- Lu5Pb3 in P6_3/mcm, No. 193: DFT (r2SCAN) real part of the relative permittivity at 633 nm 11, ε″(633 nm) 25
- Nd6Si4S17 in P-1, No. 2: DFT (r2SCAN) B/G 2.76, longitudinal sound velocity vL 4.38 km s⁻¹, shear wave velocity 2.17 km s⁻¹, Debye sound velocity vD 2.43 km s⁻¹, Debye temperature (ΘD) 253 K, minimum lattice contribution to the thermal conductivity 0.59 W m⁻¹ K⁻¹
- Sc2Nb4Si3C3 in C2/c, No. 15: DFT (r2SCAN) electronic density of states at the Fermi level N(EF) 0.35 per eV per atom
- MnV(PO4)2 in P2_1/m, No. 11: r²SCAN+U shifted to the HSE06 gap computed E_onset − Eg 0.20 eV, photon energy hν at the 10 per micron onset of direct absorption 1.79 eV, absorption coefficient at 589 nm from direct transitions 17 per μm, photovoltaic efficiency limit of a 0.5 μm film from direct optical transitions 26.2 %